First-principles data

## Rh3Ir2O7 (P3)
r²SCAN results
modulus of rigidity: 81 GPa
Young's modulus: 216 GPa

## TlLiBr4(102) surface (I-4)
r2SCAN+rVV10 results
surface energy: 0.25 J/m²

## Ni9Hf2Ge (P4/mmm)
r²SCAN results
density: 10.98 g/cm³
energy relative to competing phases: 20 meV atom⁻¹
E_coh: 5.27 eV per atom
D(EF): 0.16 per eV per atom

## YGePo (P-3m1)
r²SCAN results
−ΔE_rxn for N2 uptake: 3.71 eV per molecule
N2 mass uptake (step 1): 1.3 %